Simulation summary

1. Ti3O (Pmma), (211) surface: r2SCAN meta-GGA work function 3.8 eV
2. (31-1)-oriented monoclinic Ce2Ta2C3 surface (C2/m, No. 12): DFT (PBEsol) work function 3.0 eV
3. (010)-oriented MoPt2-type VPt2 surface: r2SCAN meta-GGA work function 5.1 eV
4. (311)-oriented monoclinic Fe3Sn4 surface (C2/m, No. 12): r2SCAN meta-GGA work function 4.3 eV